PBEsol run on MgRu2Sn2 (P4/mbm) finished: elastic constant C33 = 247.8 GPa, elastic constant C44 = 75.91 GPa, Poisson's ratio (Hill average) = 0.338, longitudinal speed of sound in a polycrystal = 5.008 km/s, transverse speed of sound in a polycrystal = 2.475 km/s, elastic Debye temperature = 317.9 K
PBEsol run on tetragonal Ca6AuAg (I4/mmm) finished: elastic constant C33 = 36.80 GPa, elastic constant C44 = 15.68 GPa, Poisson's ratio (Hill average) = 0.284, longitudinal speed of sound in a polycrystal = 3.542 km/s, transverse speed of sound in a polycrystal = 1.944 km/s, elastic Debye temperature = 204.2 K
HSEsol run on rhombohedral HfZn3Al3 (R-3m) finished: elastic constant C33 = 160.3 GPa, elastic constant C44 = 44.26 GPa, Poisson's ratio (Hill average) = 0.235, longitudinal speed of sound in a polycrystal = 5.219 km/s, transverse speed of sound in a polycrystal = 3.071 km/s, elastic Debye temperature = 388.0 K
PBEsol run on trigonal Pt2AuZn7 (P3m1) finished: elastic constant C33 = 168.2 GPa, elastic constant C44 = 4.11 GPa, Poisson's ratio (Hill average) = 0.459
PBEsol run on hexagonal Hf5MoN6 (P-62m) finished: elastic constant C33 = 569.4 GPa, elastic constant C44 = 122.0 GPa, Poisson's ratio (Hill average) = 0.263, longitudinal speed of sound in a polycrystal = 6.129 km/s, transverse speed of sound in a polycrystal = 3.474 km/s, elastic Debye temperature = 515.1 K
PBEsol run on hexagonal Sc2NbB6 (P6/mmm) finished: elastic constant C33 = 438.5 GPa, elastic constant C44 = 250.7 GPa, Poisson's ratio (Hill average) = 0.117
PBEsol run on Ti4MoIr3 (I4/mmm) finished: elastic constant C33 = 402.9 GPa, elastic constant C44 = 100.5 GPa, Poisson's ratio (Hill average) = 0.342, longitudinal speed of sound in a polycrystal = 5.334 km/s, transverse speed of sound in a polycrystal = 2.612 km/s, elastic Debye temperature = 357.0 K
r²SCAN run on hexagonal Nb2Co3Al (P63/mmc) finished: elastic constant C33 = 364.4 GPa, elastic constant C44 = 44.53 GPa, Poisson's ratio (Hill average) = 0.330, longitudinal speed of sound in a polycrystal = 6.360 km/s, transverse speed of sound in a polycrystal = 3.203 km/s, elastic Debye temperature = 454.5 K
HSE06 run on rhombohedral Zr2V3W (R-3m) finished: elastic constant C33 = 286.7 GPa, elastic constant C44 = 17.93 GPa, Poisson's ratio (Hill average) = 0.412
LDA run on tetragonal NiHfAs2 (P4/nmm) finished: elastic constant C33 = 221.6 GPa, elastic constant C44 = 79.66 GPa, Poisson's ratio (Hill average) = 0.309, longitudinal speed of sound in a polycrystal = 4.851 km/s, transverse speed of sound in a polycrystal = 2.549 km/s, elastic Debye temperature = 342.4 K
PBEsol run on tetragonal Co2PdSi2 (P4/mbm) finished: elastic constant C33 = 415.1 GPa, elastic constant C44 = 80.87 GPa, Poisson's ratio (Hill average) = 0.317, longitudinal speed of sound in a polycrystal = 6.646 km/s, transverse speed of sound in a polycrystal = 3.441 km/s, elastic Debye temperature = 508.6 K
r²SCAN run on tetragonal SnGeSi5C (I-4) finished: elastic constant C33 = 166.5 GPa, elastic constant C44 = 92.21 GPa, energy of mixing from Ge2Si5C and Sn2Si5C in the I-4 structure = -15.38 meV/atom, Poisson's ratio (Hill average) = 0.209, longitudinal speed of sound in a polycrystal = 7.264 km/s, transverse speed of sound in a polycrystal = 4.404 km/s
r²SCAN run on rhombohedral InGaCrAlO6 (R3) finished: elastic constant C33 = 320.7 GPa, elastic constant C44 = 106.2 GPa, highest zone-centre vibration of the computed cell = 693.6 cm⁻¹, largest spin moment on one atom = 2.550 μB, orbital moment of the most magnetic element = -0.024 μB, energy of mixing from In2CrAlO6 and Ga2CrAlO6 in the R3 structure = 17.70 meV/atom
PBEsol run on ScAu2AgGa2 (P-3m1) finished: elastic constant C33 = 132.0 GPa, elastic constant C44 = 26.20 GPa, Poisson's ratio (Hill average) = 0.365, longitudinal speed of sound in a polycrystal = 3.808 km/s, transverse speed of sound in a polycrystal = 1.755 km/s, elastic Debye temperature = 228.2 K
PBEsol run on tetragonal CaMgGa3 (I-4m2) finished: elastic constant C33 = 120.5 GPa, elastic constant C44 = 41.90 GPa, Poisson's ratio (Hill average) = 0.214, longitudinal speed of sound in a polycrystal = 4.833 km/s, transverse speed of sound in a polycrystal = 2.916 km/s, elastic Debye temperature = 351.6 K
PBEsol run on rhombohedral AgTlO2 (R-3m) finished: elastic constant C33 = 259.9 GPa, elastic constant C44 = 7.14 GPa, Poisson's ratio (Hill average) = 0.411
HSE06 run on tetragonal Ca4Cu (P-421c) finished: elastic constant C33 = 35.70 GPa, elastic constant C44 = 2.03 GPa, Poisson's ratio (Hill average) = 0.361
PBEsol run on trigonal Ni2CuIn2 (P3m1) finished: elastic constant C33 = 241.3 GPa, elastic constant C44 = 27.44 GPa, Poisson's ratio (Hill average) = 0.357, longitudinal speed of sound in a polycrystal = 4.466 km/s, transverse speed of sound in a polycrystal = 2.103 km/s, elastic Debye temperature = 282.1 K
PBEsol run on hexagonal W2MoCrN4 (P-6m2) finished: elastic constant C33 = 840.8 GPa, elastic constant C44 = 217.8 GPa, Poisson's ratio (Hill average) = 0.258, longitudinal speed of sound in a polycrystal = 7.418 km/s, transverse speed of sound in a polycrystal = 4.236 km/s, elastic Debye temperature = 663.4 K
PBEsol run on Ta5W2 (R-3m) finished: elastic constant C33 = 379.9 GPa, elastic constant C44 = 77.48 GPa, Poisson's ratio (Hill average) = 0.346, longitudinal speed of sound in a polycrystal = 4.406 km/s, transverse speed of sound in a polycrystal = 2.140 km/s, elastic Debye temperature = 278.5 K
HSE12s run on tetragonal CaZn4Si3 (P4/mmm) finished: elastic constant C33 = 132.9 GPa, elastic constant C44 = 56.79 GPa, Poisson's ratio (Hill average) = 0.258
PBEsol run on rhombohedral SrMg2Ag2Sn2 (R-3m) finished: elastic constant C33 = 73.30 GPa, elastic constant C44 = 22.03 GPa, Poisson's ratio (Hill average) = 0.271, longitudinal speed of sound in a polycrystal = 3.781 km/s, transverse speed of sound in a polycrystal = 2.120 km/s, elastic Debye temperature = 245.0 K
HISS run on MgFe6P4 (P-6m2) finished: elastic constant C33 = 440.6 GPa, elastic constant C44 = 175.1 GPa, Poisson's ratio (Hill average) = 0.226
r²SCAN run on MoAl (P4/nmm) finished: elastic constant C33 = 271.5 GPa, elastic constant C44 = 136.9 GPa, Poisson's ratio (Hill average) = 0.241, longitudinal speed of sound in a polycrystal = 6.973 km/s, transverse speed of sound in a polycrystal = 4.075 km/s, elastic Debye temperature = 542.7 K
PBEsol run on tetragonal W2MoGe2Si4 (I4mm) finished: elastic constant C33 = 482.7 GPa, elastic constant C44 = 193.6 GPa, Poisson's ratio (Hill average) = 0.169, longitudinal speed of sound in a polycrystal = 6.883 km/s, transverse speed of sound in a polycrystal = 4.344 km/s, elastic Debye temperature = 592.8 K
PBEsol run on trigonal Sc3Pd2Cu (P-3m1) finished: elastic constant C33 = 180.8 GPa, elastic constant C44 = 35.42 GPa, Poisson's ratio (Hill average) = 0.347, longitudinal speed of sound in a polycrystal = 5.030 km/s, transverse speed of sound in a polycrystal = 2.432 km/s, elastic Debye temperature = 315.4 K
LDA run on rhombohedral Cs3Rb2AuBi2 (R-3m) finished: elastic constant C33 = 42.01 GPa, elastic constant C44 = 3.38 GPa, Poisson's ratio (Hill average) = 0.340, longitudinal speed of sound in a polycrystal = 2.208 km/s, transverse speed of sound in a polycrystal = 1.086 km/s, elastic Debye temperature = 106.1 K
r²SCAN run on rhombohedral CoPd2PtSe6 (R-3) finished: elastic constant C33 = 77.62 GPa, elastic constant C44 = 24.94 GPa, energy of mixing from CoPd3Se6 and CoPt3Se6 in the R-3 structure = 33.68 meV/atom, Poisson's ratio (Hill average) = 0.330, longitudinal speed of sound in a polycrystal = 3.699 km/s, transverse speed of sound in a polycrystal = 1.865 km/s
r²SCAN run on tetragonal Cd2Sc3Ag (P4/mmm) finished: elastic constant C33 = 98.41 GPa, elastic constant C44 = 58.56 GPa, Poisson's ratio (Hill average) = 0.289, longitudinal speed of sound in a polycrystal = 4.590 km/s, transverse speed of sound in a polycrystal = 2.498 km/s, elastic Debye temperature = 299.8 K
PBEsol run on tetragonal V3Cr2Ru (P4/mmm) finished: elastic constant C33 = 469.5 GPa, elastic constant C44 = 50.92 GPa, Poisson's ratio (Hill average) = 0.346, longitudinal speed of sound in a polycrystal = 6.808 km/s, transverse speed of sound in a polycrystal = 3.303 km/s, elastic Debye temperature = 478.7 K
PBEsol run on tetragonal Sc4FeGa3 (P4/mmm) finished: elastic constant C33 = 121.3 GPa, elastic constant C44 = 71.67 GPa, Poisson's ratio (Hill average) = 0.264, longitudinal speed of sound in a polycrystal = 5.576 km/s, transverse speed of sound in a polycrystal = 3.159 km/s, elastic Debye temperature = 405.2 K
r²SCAN run on tetragonal CsSrTeF (P4/nmm) finished: elastic constant C33 = 62.17 GPa, elastic constant C44 = 1.96 GPa, highest zone-centre vibration of the computed cell = 243.7 cm⁻¹, Poisson's ratio (Hill average) = 0.389, longitudinal speed of sound in a polycrystal = 2.727 km/s, transverse speed of sound in a polycrystal = 1.164 km/s